Calculated properties

Formula, Symmetry, Method, Remark, Result
CuSi2Y3Zn3, "P-62m, no. 189", SCAN+rVV10, doubtful: it includes the strain energy of another functional's geometry, enthalpy of formation -0.65 eV atom⁻¹
SnNb2O6, C2/c, r²SCAN, without LO-TO splitting, highest phonon wavenumber at q = 0 (without LO–TO splitting) 894 1/cm
TiNbMoSi6, P2, optPBE-vdW, -, mean density of states in a window of roughly ±0.2 eV centred on EF 0.347 states/eV per atom
Au2NbV, "P4/mmm, no. 123", PET-OMat-S (machine-learned potential), -, enthalpy of formation -0.02 eV atom⁻¹